According to the study of doping limits (r2SCAN+rVV10, against HSE06's band edges), CsHgSbSe3 [No. 14] has a depth of the n-type pinning level below the bottom of the conduction band of 0.36 eV. At the HSE (33% exact exchange) defect energies in mass action level, GaSb grown in a hydrogen ambient (10^−1 bar, 700 °C, anion share 0.6) with Zn at a doping level of 10^20.37 cm⁻³ and given a post-growth anneal at 400 °C shows a log10 of the hole concentration in cm⁻³ of 20.37 and a supersaturation (μ − μ_sat) of -0.127 eV. At the HSE06 level, SrGeCl4 [No. 4] shows a calculated band-gap energy of 4.54 eV. At the r2SCAN level, ordered K0.2Li0.8NbO2 [No. 187] shows a magnetic moment of 0.00 μB per atom.